DFT results

Within r2SCAN on r2SCAN+rVV10 geometries, intact adsorbed WOF4 on α-cristobalite SiO2(101) with 4.9 Q³ silanols/nm² (areal coverage of 0.61 per square nanometer) is found to have a vacuum level with the adsorbate relative to that of the adsorbate-free surface of 0.27 eV.

Within r2SCAN on r2SCAN+rVV10 geometries, reacted ZnEt2 (split into C2H5Zn (on O) and C2H5 (on Al)) on bare α-Al2O3(0001) (coverage 0.73 per nm²) (remark: other products may be lower) is found to have a vacuum level with the adsorbate relative to that of the adsorbate-free surface of 0.24 eV.

Within r2SCAN on r2SCAN+rVV10 geometries, reacted XeF2 (split into Xe (with no bond to the surface) and 2 × F (on Si)) on Si(110), with one H on each top Si atom (coverage 0.80 per nm²) (remark: other products may be lower) is found to have a vacuum level with the adsorbate relative to that of the adsorbate-free surface of 0.31 eV.

Intact adsorbed CHF3 on bare amorphous InGaZnO4 (coverage 0.86 per nm²) was studied in r2SCAN on r2SCAN+rVV10 geometries (remark: one small patch, and a learned potential made the glass), where its vacuum level with the adsorbate relative to that of the adsorbate-free surface equals -0.12 eV.

Intact adsorbed SiCl4 on β-Si3N4(0001) with 6.0 NH2 and 6.0 NH per nm² (coverage 0.67 per nm²) was studied in r2SCAN on r2SCAN+rVV10 geometries, where its vacuum level with the adsorbate relative to that of the adsorbate-free surface equals 1.32 eV.

The adsorbed product of the step O-H* + O-Hf(OH)3* → (O)2Hf(OH)2* + H2O (earlier: HfCl4 binds at O-H and loses Cl as HCl, then H2O replaces the grafted group's Cl with OH, releasing HCl (three times)) on hydroxylated monoclinic HfO2(-111), with 2.3 terminal OH and 2.3 bridging OH per nm² (coverage 0.76 per nm²) was studied in r2SCAN on r2SCAN+rVV10 geometries (remark: the product may have lower forms), where its vacuum level with the adsorbate relative to that of the adsorbate-free surface equals -0.39 eV.